Calculated properties

compound	symmetry	system	functional	result
tetragonal Li2Mg2AsP	P-4m2	1 + 1 superlattice	PET-OMAD-S (machine-learned potential)	G_VRH 36.05 GPa; VRH Young's modulus 86.26 GPa; Poisson's ratio (Voigt–Reuss–Hill average) 0.196; speed of sound (longitudinal, polycrystalline) 6.160 km/s; vt (polycrystal) 3.787 km/s; ΘD (elastic) 470.1 K
monoclinic Be2Zn2STe3	Pm	-	OFR2	average electron effective mass 0.21 mₑ
Au3AlGa2Se6	C2/m	-	rMS-RPBEl	enthalpy of formation -0.29 eV/atom
P4Se3	Pnma	on the lattice of As4Se3	r2SCAN+D3(BJ)	average nearest-neighbor distance 2.242 Å; ⟨dNN⟩ (P site, 3-fold coordination) 2.243 Å